An In atom (bonded to 6 O; 3.98 Å from the defect) at interstitial H (charge -1; as H on metal; nearest metals In at 1.9 Å, In at 2.0 Å, In at 2.8 Å, In at 2.8 Å and In at 3.1 Å) in amorphous In2O3 was studied in HSE06 on r2SCAN geometries (remark: such values missed their lab check, which had only other elements; a learned potential made the glass; usually not the lowest form at this charge; includes a lasting rearrangement of the glass), where its indium-115 quadrupolar coupling C_Q equals 199 MHz.
the reaction (CH3)2NNH2* → N(CH3)2* + NH2* on Hf/N-terminated HfN(100) was studied in r2SCAN+rVV10//rev-vdW-DF2 (remark: not checked against measurements; the program warned about an electronic state), where its reaction energy at infinite separation of the adsorbed species equals -2.87 eV.
Within PBEsol on HSE06 geometries, carbon replacing nitrogen paired with boron replacing silicon in beta-Si3N4 (space group P6_3/m, no. 176) (charge +1, spin 1/2, on the N site with 3 Si at a mean 1.73 Å, about C1 symmetry, nucleus: Si with 4 N at 1.70 to 1.90 Å, 2.71 Å from the atom with the most spin) is found to have a net unpaired spin inside the atomic Voronoi polyhedron of 0.007 electrons.
CH3CHCHC(a) → CH3CCHC(a) + H(a) on CoSi(100)-Co/Si was studied in rev-vdW-DF2 (remark: not checked against measurements), where its reaction energy at infinite separation of the adsorbed species equals 0.21 eV.
an isolated pair of neutral Sc and I atoms (lowest electronic state found, head-on collision, by centre-of-mass energy) was studied in scalar-relativistic MP2 (remark: not checked against measurements; less sure, as one determinant describes the pair poorly), where its apsis of the collision at 3000 eV equals 0.4226 Å.
SiF2N(CH3)2(ads) → N(CH3)2(ads) + SiF2(ads) on PtSi(011) with Si termination, axes b < a < c was studied in harmonic transition-state theory on r2SCAN+rVV10//rev-vdW-DF2 (remark: the same calculation in rev-vdW-DF2 missed its lab check on barriers), where its log10 k_fwd (s⁻¹) at 200 °C equals 5.6, its log10 k_fwd (s⁻¹) at 300 °C equals 6.9, its log10 k_fwd (s⁻¹) at 400 °C equals 7.9 and its log10 of the reverse reaction rate per site in s⁻¹ at unit coverages and 300 °C equals 7.5.
Within r2SCAN on r2SCAN+rVV10 geometries, an unsupported (011) nanosheet comprising 8 cationic layers of m-Hf0.5Zr0.5O2 (P21/c) (Hf and Zr in alternate planes, with 1 × (O replaced by 2 F) on each face per 38 Å² cell) (remark: not checked against measurements) is found to have a γ_surf (mean of both faces, relative to the crystal and free HF and H2O at 0 K) of 0.24 J m⁻², an E − E_ref (ref.: bulk monoclinic P21/c with isolated HF and H2O at 0 K) of 70.9 meV per cation, a total-energy change per oxygen atom of the bare film replaced by 2 F, with uptake of HF and release of H2O (exothermic if negative) of -3.342 eV and a magnitude of the vacuum-level step across the film of 0.03 eV.
Within r2SCAN, ZnO:I (P63mc, [I] = 2.6×10²¹ cm⁻³, 6.25% of O sites) (periodic array of neutral dopants, at the undoped r2SCAN lattice) (remark: not checked against measurements) is found to have a mean linear strain ε_lin if the fixed-cell constraint were released of 2.175 %, a strain along the c axis if the cell were allowed to relax of 2.533 %, an in-plane lattice strain (⊥ c) on relaxing the cell of 1.996 %, a lattice strain Δa/a0 normalised by the number of dopant atoms per unit volume of 8.22 Å3 and a computed band gap change due to dopant-induced lattice strain alone of -0.104 eV.
Within harmonic transition-state theory on RPBE//rev-vdW-DF2, splitting of CCHCHCCHC* into co-products CCHCHC* and CHC* on the (0001) face of cobalt (remark: the saddle has no imaginary mode on a rigid slab; the barrier may be too low, as DFT didn't follow the whole path) is found to have a log10 k_fwd (s⁻¹) at 200 °C of 3.0, a log10 k_fwd (s⁻¹) at 300 °C of 4.9, a log10 k_fwd (s⁻¹) at 400 °C of 6.2 and a log10 of the reverse reaction rate per site in s⁻¹ at unit coverages and 300 °C of 4.1.
The reaction [C2H2N3]H* + Ru(EtCp)2 → [C2H2N3]Ru(EtCp)* + EtCpH (Ru(EtCp)2 = bis(ethylcyclopentadienyl)ruthenium) at a full inhibitor layer of 1,2,4-triazole (bound by triazole → C2H3N3*; 3.8 per nm²) on bare Ru(0001) (1.57 nm² cell, gas at 10 Pa) was studied in transition-state theory on r2SCAN+rVV10 (remark: not checked against measurements; with estimated vibrations), where its lg(A/s⁻¹) for the forward reaction of the adsorbed reactant, T = 250 °C equals 12.8 and its log10 k_fwd (k_fwd in s⁻¹, adsorbed reactant) at 250 °C equals -10.2.
A (110)-oriented surface of cubic PbTe (space group Fm-3m, no. 225) (16.2 Å slab, with a stepped cut in a cell of 6.54 × 9.24 Å, for the Pb atom 2.23 Å below the outermost atom) was studied in r2SCAN, where its QTAIM atomic charge equals 0.74 e and its shortest lead-tellurium distance equals 3.07 Å.
Within PBE0-D3(BJ)//ωB97X-D3(BJ), the reaction C2H5F(g) → CH2FCH2(g) + H(g) (parent molecule: fluoroethane) (remark: not checked against measurements) is found to have a BDE(0 K) of 4.20 eV.